Within PBEsol, interstitial O in AlSb (F-43m) (neutral) (remark: from a small supercell, whose images affect the defect strongly; rough, as an atom is too loosely held to be harmonic) is found to have a spring constant for stretching between oxygen and the closest aluminum atom of 21.1 eV/Å², a spring constant for stretching between oxygen and the closest antimony atom of 17.9 eV/Å², an O–Sb stretching force constant for the 2nd nearest Sb atom of 0.9 eV/Å² and an O–Al stretching force constant for the 2nd to 3rd nearest Al atoms of 0.2 eV/Å².